DFT results

Compound; Symmetry; Method; net magnetization [μ_B/atom]
RhGeO4; I4_1md, #109; r2SCAN meta-GGA; 0.17
KFeS2; I-42d, #122; DFT (PBE); 0.00
HgCd3Te4; P-43m, #215; HSEsol; 0.00
LiOCN; I-4, #82; r2SCAN meta-GGA; 0.00
Cs2CuVS4; Imm2, #44; r2SCAN+rVV10; 0.00
Li2SrTiO4; P6_3cm, #185; HSE06 hybrid DFT; 0.00
KCu2Mo2Cl9; R32, #155; r2SCAN meta-GGA; 0.00
Cs2ZnMn2S4; P4_2/nnm, #134; r2SCAN+rVV10; 0.00
Rb2PtS2; Immm, #71; r2SCAN meta-GGA; 0.00
KTiF5; P63/mmc; DFT (PBE); 0.00
ZrNi2Al3; P6/mmm; DFT (PBE); 0.00
Li2ZrS3; C2/m; DFT (PBE); 0.00
CuBS2; C222, #21; r2SCAN meta-GGA; 0.00
Ca3SiH2; Cmcm, #63; r2SCAN meta-GGA; 0.00
FeHfCl6; P-31c, #163; r2SCAN+rVV10; 0.00
Ba2CuF6; Cmce, #64; DFT (PBE); 0.11